First-principles data

Compound & Case & Theory & Remark & C_Q(¹⁷O) [MHz] \\
\hline
InGaZnO₄ with an amorphous structure & O atom (bonded to 1 In, 1 Ga and 1 Zn; 2.74 Å from the defect) at an O vacancy holding one H (charge -1; as H on metal; the missing O was bonded to 1 In, 1 Ga and 1 Zn; nearest metals In at 1.9 Å, Ga at 2.1 Å, Zn at 2.1 Å, Ga at 2.8 Å and Ga at 3.2 Å) & HSE06 on r2SCAN geometries & such values missed their lab check; a learned potential made the glass; it may ionize in a larger cell; metals trap two of the electrons, and in HSE06 such forms are almost never as stable as charge +1 & 4.59 \\